When Mo$_{2}$AlN$_{5}$ (space group P-3) is calculated with r²SCAN, the calculated band gap is 0.4 eV.